Calculated properties

compound  space group  case  theory  remark  smallest-magnitude principal value of the ²⁹Si hyperfine tensor [MHz]  ²⁹Si principal hyperfine coupling constant (intermediate in magnitude) [MHz]  silicon-29 hyperfine interaction along the principal axis of strongest coupling [MHz]
diamond cubic Si  Fd-3m  interstitial H next to interstitial O, charge 0, spin 1/2, about Cs symmetry, nucleus: Si with 1 H at 1.72 Å and 3 Si at 2.32 Å, with the most spin  HSE  this charge is never the stable one; probably depends on the cell's size; the isotropic part lacks core polarization  -48.1  -48.6  -126